{"formula": "HfTi₂Ru₂NiGa₂Al", "sg": "Amm2", "xc": "AM05", "volume [Å³/atom]": 14.8}
{"formula": "double perovskite Ca₂ScSbO₆", "xc": "r2SCAN meta-GGA", "volume [Å³/atom]": 12.2}
{"formula": "InAl₂PSb₂", "sg": "P3m1", "xc": "r2SCAN meta-GGA", "volume [Å³/atom]": 28.1}
{"formula": "CuRu4Ni3", "sg": "P2/m", "xc": "DFT (PBEsol)", "volume [Å³/atom]": 12.2}